Pt1 Rh4 Ta5 (P4/mmm, no. 123); MACE-MPA-0 (machine-learned potential); Voigt–Reuss–Hill shear modulus: 78.39 GPa; VRH Young's modulus: 212.0 GPa; C11: 372.9 GPa; C12: 157.9 GPa; C13: 172.2 GPa; C33: 404.4 GPa
Co2 Ga3 V1 (P4/mmm, no. 123); PET-OMat-S (machine-learned potential); Voigt–Reuss–Hill shear modulus: 65.82 GPa; VRH Young's modulus: 173.3 GPa; C11: 237.9 GPa; C12: 105.1 GPa; C13: 137.9 GPa; C33: 180.9 GPa
Al4 As2 N1 P1 (I-42m, no. 121); DFT-HSE06; Voigt–Reuss–Hill shear modulus: 57.18 GPa; VRH Young's modulus: 144.8 GPa; C11: 157.2 GPa; C12: 77.71 GPa; C13: 77.79 GPa; C33: 147.2 GPa
Ag3 As2 K3 (R-3m, no. 166); DFT-PBEsol; Voigt–Reuss–Hill shear modulus: 12.12 GPa; VRH Young's modulus: 31.59 GPa; C11: 46.62 GPa; C12: 13.67 GPa; C13: 17.63 GPa; C33: 50.53 GPa
S3 Se1 Te3 Zn7 (Cm, no. 8); Stillinger-Weber (force field); Voigt–Reuss–Hill shear modulus: 34.15 GPa; VRH Young's modulus: 90.63 GPa; highest zone-center phonon frequency of the computed cell: 454.8 cm^-1; E_mix (ref. Zn7S3Te4 and Zn7S3Se4, both Imm2): 3.280 meV atom⁻¹; ν_H: 0.327; aggregate compressional wave velocity V_P: 5.142 km s⁻¹
FeCoNi4 (Pmm2); MEAM (force field); Voigt–Reuss–Hill shear modulus: 86.88 GPa; VRH Young's modulus: 226.3 GPa; ν_H: 0.302; aggregate compressional wave velocity V_P: 5.949 km s⁻¹; polycrystalline transverse sound velocity: 3.168 km s⁻¹; Debye temperature (elastic): 471.3 K
H4 In4 K3 Rb1 Sb4 (R3m, no. 160); PET-OMat-S (machine-learned potential); Voigt–Reuss–Hill shear modulus: 10.04 GPa; VRH Young's modulus: 25.83 GPa; C11: 48.46 GPa; C12: 17.17 GPa; C13: 8.27 GPa; C33: 27.64 GPa
gold(III) phosphate (AuPO4) (I-4, no. 82); DFT-HSE06; Voigt–Reuss–Hill shear modulus: 48.92 GPa; VRH Young's modulus: 116.6 GPa; C11: 258.0 GPa; C12: -64.10 GPa; C13: 39.79 GPa; C33: 66.19 GPa
As1 In1 Na1 (P-1, no. 2); DFT-HSE06; Voigt–Reuss–Hill shear modulus: 14.65 GPa; VRH Young's modulus: 37.96 GPa; ν_H: 0.296; aggregate compressional wave velocity V_P: 3.409 km s⁻¹; polycrystalline transverse sound velocity: 1.836 km s⁻¹; Debye temperature (elastic): 203.2 K
Cd3 Se4 Te4 Zn5 (R3m, no. 160); MACE-MPA-0+D3(BJ) (machine-learned potential); Voigt–Reuss–Hill shear modulus: 15.68 GPa; VRH Young's modulus: 42.43 GPa; C11: 73.02 GPa; C12: 35.95 GPa; C13: 31.81 GPa; C33: 88.99 GPa
Co2 Fe1 Ni1 Pd1 (P-1, no. 2); PET-OMat-S (machine-learned potential); Voigt–Reuss–Hill shear modulus: 67.66 GPa; VRH Young's modulus: 177.3 GPa; highest zone-center phonon frequency of the computed cell: 269.0 cm^-1; E_mix (ref. FeCo2Ni2 and FeCo2Pd2, both C2/m): 8.905 meV atom⁻¹; ν_H: 0.310; aggregate compressional wave velocity V_P: 5.123 km s⁻¹
Hg8 S3 Se1 Te4 (C2, no. 5); Stillinger-Weber (force field); Voigt–Reuss–Hill shear modulus: 16.82 GPa; VRH Young's modulus: 45.42 GPa; highest zone-center phonon frequency of the computed cell: 332.9 cm^-1; E_mix (ref. Hg2SeTe and Hg2STe, both I-42d): 0.898 meV atom⁻¹; ν_H: 0.350; aggregate compressional wave velocity V_P: 3.010 km s⁻¹
Hf6 N8 Nb1 Zr1 (P3m1, no. 156); PET-OMAD-S (machine-learned potential); Voigt–Reuss–Hill shear modulus: 147.1 GPa; VRH Young's modulus: 369.2 GPa; C11: 458.5 GPa; C12: 159.2 GPa; C13: 139.0 GPa; C33: 471.9 GPa
half-Heusler NbCoGe; DFT-PBEsol; Voigt–Reuss–Hill shear modulus: 105.7 GPa; VRH Young's modulus: 269.2 GPa; C11: 340.6 GPa; C12: 127.5 GPa; C44: 105.1 GPa; ν_H: 0.274
Ag2 Cu3 (P4/nmm, no. 129); PET-OMAD-S (machine-learned potential); Voigt–Reuss–Hill shear modulus: 37.65 GPa; VRH Young's modulus: 103.3 GPa; C11: 165.5 GPa; C12: 106.7 GPa; C13: 128.7 GPa; C33: 147.8 GPa
ordered Mg0.5Zn0.5Pd (P4/mmm, no. 123); PET-OMAD-S (machine-learned potential); Voigt–Reuss–Hill shear modulus: 47.85 GPa; VRH Young's modulus: 126.6 GPa; C11: 179.2 GPa; C12: 75.99 GPa; C13: 106.3 GPa; C33: 136.4 GPa
Al3 Ni4 Zn1 (P4/mmm, no. 123); SevenNet-0 (machine-learned potential); Voigt–Reuss–Hill shear modulus: 31.38 GPa; VRH Young's modulus: 88.24 GPa; C11: 177.9 GPa; C12: 153.7 GPa; C13: 149.4 GPa; C33: 159.4 GPa
Au1 Ba2 Sr6 (Fm-3m, no. 225); PET-OMat-S (machine-learned potential); Voigt–Reuss–Hill shear modulus: 5.88 GPa; VRH Young's modulus: 15.19 GPa; C11: 18.53 GPa; C12: 8.98 GPa; C44: 6.75 GPa; ν_H: 0.292
BaSr2Au6 (P6/mmm); DFT-PBEsol; Voigt–Reuss–Hill shear modulus: 20.12 GPa; VRH Young's modulus: 54.11 GPa; C11: 116.2 GPa; C12: 84.37 GPa; C13: 36.32 GPa; C33: 52.79 GPa
copper indium disulfide (CuInS2) (Pnma, no. 62); PET-OMAD-S (machine-learned potential); Voigt–Reuss–Hill shear modulus: 26.72 GPa; VRH Young's modulus: 71.64 GPa; ν_H: 0.340; aggregate compressional wave velocity V_P: 4.582 km s⁻¹; polycrystalline transverse sound velocity: 2.254 km s⁻¹; Debye temperature (elastic): 281.7 K; vs observed: CuInS2 (I-42d): Debye temperature 273 K (T -> 0 K)
calcium ruthenium trioxide (CaRuO3) (P6322, no. 182); MACE-MPA-0 (machine-learned potential); Voigt–Reuss–Hill shear modulus: 43.74 GPa; VRH Young's modulus: 115.5 GPa; C11: 150.2 GPa; C12: 82.84 GPa; C13: 68.23 GPa; C33: 241.2 GPa
Au4 In3 O8 Sb1 (R-3m, no. 166); SevenNet-0 (machine-learned potential); Voigt–Reuss–Hill shear modulus: 21.54 GPa; VRH Young's modulus: 60.42 GPa; C11: 129.7 GPa; C12: 67.37 GPa; C13: 88.40 GPa; C33: 228.6 GPa
Co1 Fe2 Ni5 Pt1 (Cm, no. 8); MACE-MPA-0 (machine-learned potential); Voigt–Reuss–Hill shear modulus: 95.39 GPa; VRH Young's modulus: 247.8 GPa; highest zone-center phonon frequency of the computed cell: 236.6 cm^-1; E_mix (ref. Fe2PtNi6 and Fe2PtCo6, both C2/m): 1.348 meV atom⁻¹; ν_H: 0.299; aggregate compressional wave velocity V_P: 5.681 km s⁻¹
C3 Nb1 Si2 (Imm2, no. 44); PET-OMat-S (machine-learned potential); Voigt–Reuss–Hill shear modulus: 77.47 GPa; VRH Young's modulus: 204.6 GPa; ν_H: 0.321; aggregate compressional wave velocity V_P: 8.195 km s⁻¹; polycrystalline transverse sound velocity: 4.211 km s⁻¹; Debye temperature (elastic): 618.0 K
Ag2 S1 Sb2 Se5 (Cm, no. 8); PET-OMat-S (machine-learned potential); Voigt–Reuss–Hill shear modulus: 9.97 GPa; VRH Young's modulus: 26.79 GPa; highest zone-center phonon frequency of the computed cell: 267.2 cm^-1; E_mix (ref. AgSbSe3 and AgSbS3, both C2/m): -0.014 meV atom⁻¹; ν_H: 0.344; aggregate compressional wave velocity V_P: 2.822 km s⁻¹
Ag1 Ca2 Mg3 (P63/mmc, no. 194); PET-OMat-S (machine-learned potential); Voigt–Reuss–Hill shear modulus: 19.08 GPa; VRH Young's modulus: 48.12 GPa; C11: 57.60 GPa; C12: 21.28 GPa; C13: 20.60 GPa; C33: 61.71 GPa
Ge4 Mo2 V1 Zr3 (Amm2, no. 38); PET-OMat-S (machine-learned potential); Voigt–Reuss–Hill shear modulus: 85.61 GPa; VRH Young's modulus: 216.1 GPa; highest zone-center phonon frequency of the computed cell: 295.5 cm^-1; E_mix (ref. V2MoGe2 and Zr2MoGe2, both P4/mbm): 25.50 meV atom⁻¹; ν_H: 0.262; aggregate compressional wave velocity V_P: 5.845 km s⁻¹
Cd3 K2 P4 Sn1 (Cm, no. 8); PET-MAD-S 1.6+D3(BJ) (machine-learned potential); Voigt–Reuss–Hill shear modulus: 24.32 GPa; VRH Young's modulus: 60.41 GPa; ν_H: 0.242; aggregate compressional wave velocity V_P: 4.070 km s⁻¹; polycrystalline transverse sound velocity: 2.374 km s⁻¹; Debye temperature (elastic): 267.0 K
Co1 Ir2 Mn1 (I-4m2, no. 119); MACE-MPA-0 (machine-learned potential); Voigt–Reuss–Hill shear modulus: 145.4 GPa; VRH Young's modulus: 366.0 GPa; C11: 391.0 GPa; C12: 205.6 GPa; C13: 168.4 GPa; C33: 410.2 GPa
Cd1 Hg2 S1 Te3 Zn1 (Amm2, no. 38); DFT-PBEsol; Voigt–Reuss–Hill shear modulus: 16.17 GPa; VRH Young's modulus: 43.58 GPa; highest zone-center phonon frequency of the computed cell: 232.0 cm^-1; E_mix (ref. CdHg3STe3 and CdZn3STe3, both Amm2): 2.893 meV atom⁻¹; ν_H: 0.347; aggregate compressional wave velocity V_P: 3.190 km s⁻¹
Ag1 In2 Mn1 S3 Se1 (Cm, no. 8); MACE-MPA-0 (machine-learned potential); Voigt–Reuss–Hill shear modulus: 10.76 GPa; VRH Young's modulus: 29.87 GPa; highest zone-center phonon frequency of the computed cell: 286.1 cm^-1; E_mix (ref. MnAgIn2Se4 and MnAgIn2S4, both I-42m): 3.477 meV atom⁻¹; ν_H: 0.388; aggregate compressional wave velocity V_P: 3.585 km s⁻¹
Co4 Fe4 Ni4 Pd3 Pt1 (C2/m, no. 12); PET-OMat-S (machine-learned potential); Voigt–Reuss–Hill shear modulus: 85.13 GPa; VRH Young's modulus: 218.5 GPa; highest zone-center phonon frequency of the computed cell: 276.8 cm^-1; E_mix (ref. CoFePdNi and CoFePtNi, both P2/m): -0.280 meV atom⁻¹; ν_H: 0.283; aggregate compressional wave velocity V_P: 5.278 km s⁻¹